First-principles data

LiH [P63/mmc], temperature: 600, bands: hse06, doping: 20; Boltzmann transport with scattering in proportion to the density of states (r²SCAN's bands fitted to HSE06's, with spin-orbit coupling); Seebeck coefficient α with DOS-proportional scattering at an n-type carrier density of 10²⁰ cm⁻³ and 600 K: -124 μV K⁻¹; Seebeck coefficient at 600 K and a hole concentration of 10²⁰ cm⁻³ (scattering rate proportional to the DOS): 166 μV K⁻¹
RbK₂Au₃As₂ [R3̄m]; Boltzmann transport with scattering in proportion to the density of states (r²SCAN's bands fitted to HSE06's, with spin-orbit coupling); Seebeck coefficient α with DOS-proportional scattering at an n-type carrier density of 10²⁰ cm⁻³ and 600 K: -24 μV K⁻¹; Seebeck coefficient at 600 K and a hole concentration of 10²⁰ cm⁻³ (scattering rate proportional to the DOS): 72 μV K⁻¹
CsAuTe [Pmma], temperature: 600, doping: 20; scattering in proportion to the density of states in r²SCAN with spin-orbit coupling; Seebeck coefficient α with DOS-proportional scattering at an n-type carrier density of 10²⁰ cm⁻³ and 600 K: -71 μV K⁻¹; Seebeck coefficient at 600 K and a hole concentration of 10²⁰ cm⁻³ (scattering rate proportional to the DOS): 122 μV K⁻¹
Cu2MgHfSe4 [Pm], temperature: 600, doping: 20; scattering in proportion to the density of states in r²SCAN with spin-orbit coupling; Seebeck coefficient α with DOS-proportional scattering at an n-type carrier density of 10²⁰ cm⁻³ and 600 K: -246 μV K⁻¹; Seebeck coefficient at 600 K and a hole concentration of 10²⁰ cm⁻³ (scattering rate proportional to the DOS): 163 μV K⁻¹
KNa₂Ag₃Sb₂ [R3̄m], temperature: 600, bands: hse06, doping: 20; Boltzmann transport with scattering in proportion to the density of states (r²SCAN's bands fitted to HSE06's, with spin-orbit coupling); Seebeck coefficient α with DOS-proportional scattering at an n-type carrier density of 10²⁰ cm⁻³ and 600 K: -77 μV K⁻¹; Seebeck coefficient at 600 K and a hole concentration of 10²⁰ cm⁻³ (scattering rate proportional to the DOS): 33 μV K⁻¹
SrNd₃ON₃ [P4/mmm], temperature: 600, doping: 20; scattering in proportion to the density of states in r²SCAN with spin-orbit coupling; Seebeck coefficient α with DOS-proportional scattering at an n-type carrier density of 10²⁰ cm⁻³ and 600 K: -30 μV K⁻¹; Seebeck coefficient at 600 K and a hole concentration of 10²⁰ cm⁻³ (scattering rate proportional to the DOS): 89 μV K⁻¹
KNa₂Cu₃Sb₂ [R3̄m], temperature: 600, bands: hse06, doping: 20; Boltzmann transport with scattering in proportion to the density of states (r²SCAN's bands fitted to HSE06's, with spin-orbit coupling); Seebeck coefficient α with DOS-proportional scattering at an n-type carrier density of 10²⁰ cm⁻³ and 600 K: -186 μV K⁻¹; Seebeck coefficient at 600 K and a hole concentration of 10²⁰ cm⁻³ (scattering rate proportional to the DOS): 47 μV K⁻¹